formula & symmetry & case & theory & magnetization M [Bohr magnetons per atom] & experiment \\
\hline
VMgO2 & C2/m, monoclinic & +2% uniaxial strain along [100] & PBEsol & 0.00 & - \\
Heusler SnMnCo2 & - & - & rMS-RPBEl & 1.27 & saturation moment per atom = 1.27 μB \\
Cu2Sb-type MnAlGe & P4/nmm & +2% biaxial strain in the (110) plane & OFR2 & 0.74 & unstrained MnAlGe (Cu2Sb type, P4/nmm): saturation moment per atom = 0.567 μB (spontaneous moment) \\
Cu3Au-type Pt3Cr & - & - & rMGGAC & 0.80 & saturation moment per atom = 0.545 μB (Cu3Au type, 0 K, ordered state) \\
BaCu3O4 & Cmmm & - & PBEsol+D3(BJ) & 0.06 & - \\
VClBr3 & Pmn21, orthorhombic & - & rVV10 & 0.20 & - \\
AlFe & Imma, orthorhombic & at 2 GPa & r2SCAN & 1.08 & - \\
Mn2LaGe2N & Cmmm, orthorhombic & -2% biaxial strain in the (001) plane & PBEsol & 0.00 & - \\